Simulation summary

According to r2SCAN+rVV10, a surface W atom (bonded to 10 W, and to N of the adsorbate; 0.1 Å above the adsorbate-free surface's top heavy atom) beside intact adsorbed pyrrole on bare (110)-oriented tungsten surface (0.88 nm⁻² coverage) has a shortest bond length W-W of 2.70 Å, a longest bond length W-W of 3.22 Å and a bond length W-N (to the adsorbate) of 2.21 Å.